[r2SCAN + T-matrix and Boltzmann transport] Si, point defect N_Si, defect charge -1, N in a relaxed off-site position, scattering by free carriers excluded, 1e20 defects per cm³ (remark: this method missed its lab check on dopants that give free carriers): mean inverse phonon lifetime at 1 THz from defect-induced force-constant changes alone = 0.39 ns⁻¹, mean inverse phonon lifetime at 1.5 THz from defect-induced force-constant changes alone = 2.6 ns⁻¹, mean inverse phonon lifetime at 2 THz from defect-induced force-constant changes alone = 14 ns⁻¹, mean inverse phonon lifetime at 3 THz from defect-induced force-constant changes alone = 220 ns⁻¹, mean inverse phonon lifetime at 4 THz from defect-induced force-constant changes alone = 98 ns⁻¹, mean inverse phonon lifetime at 6 THz from defect-induced force-constant changes alone = 130 ns⁻¹